## tetragonal Au1 C2 Rb1 (P42/mmc)
evGW0@r2SCAN results
calculated bandgap energy: 3.9 eV

## CaCdP (C2/m)
HSE06 hybrid DFT results
mean Cd–neighbor distance (4 nearest neighbors): 2.740 angstrom

## hexagonal Al1 Cu2 Ga1 O4 (P-6m2), 2:2 superlattice
r2SCAN meta-GGA results
atomic volume: 10 Å³/atom

## AlTe (Fm-3m)
HSE06 hybrid DFT results
calculated bandgap energy: 0.0 eV

## tetragonal Co1 Fe1 Ga1 Mn1 (I-4m2), 3:3 superlattice
r2SCAN meta-GGA results
ΔEf: -0.1 eV/atom

## tetragonal Au2 Ni1 Zn1 (P4/mmm)
rSCAN results
D(E) averaged from about 0.4 eV below to about 0.4 eV above EF: 0.375 states/eV per atom

## hexagonal Sb1 Ti2 (P63/mmc)
r2SCAN-L results
D(E) averaged from about 0.4 eV below to about 0.4 eV above EF: 1.109 states/eV per atom

## monoclinic C3 Nb1 Ti1 W2 (Cm), 1:1 superlattice
r2SCAN meta-GGA results
ΔEf: -0.5 eV/atom